Q: What does r2SCAN+U+rVV10 give for trigonal Br6KMoNa [P-31c]?
A: The calculated smallest direct gap is 0.91 eV.

Q: What does DFT (r2SCAN) give for triclinic Mn5NaS8 [P1]?
A: The elastic stiffness constant C24 is 5.8 GPa, the elastic stiffness constant C25 is 0.8 GPa, the elastic stiffness constant C26 is 4.3 GPa, the elastic stiffness constant C34 is 3.9 GPa, the elastic stiffness constant C35 is -8.1 GPa and the elastic stiffness constant C36 is 1.6 GPa.

Q: What does DFT (r2SCAN) give for monoclinic PtRhZn4 [C2/m]?
A: The V/N is 13.8 Å^3/atom.

Task: estimate the DFT (r2SCAN) result for the 155Gd Mössbauer effect in double perovskite GdO6SbSr2.
Answer: Gd Mössbauer isomer shift with respect to a source in SmPd3 0.46 mm/s, quadrupole coupling eQV_zz at the Gd site 1.18 mm/s, principal component of the electric field gradient at the gadolinium site 2.68 ×10²¹ V/m² and Gd-site field-gradient asymmetry parameter 0.11

Task: estimate the r2SCAN+rVV10 result for triclinic C7H9ClN4O4S [P-1].
Answer: energy above hull (E_hull) 526 meV per atom, cohesive energy 4.32 eV/atom and ρ_calc 1.78 g/cm3

Task: estimate the r2SCAN+rVV10 result for tetragonal Cu2O4Sb2Se2Sr [I4/mmm].
Answer: ρ × λ (worst axis) 549 ×10⁻¹⁶ Ω m²

Task: estimate the hybrid DFT (HSE06) result for monoclinic Mn2N2Ni [C2/m].
Answer: calculated energy gap 0.00 eV

Q: What does DFT (r2SCAN) give for Ni [R-3m]?
A: The ρ × λ (worst axis) is 9.09 ×10⁻¹⁶ Ω m² and the transport spin polarization P_t is 40 %.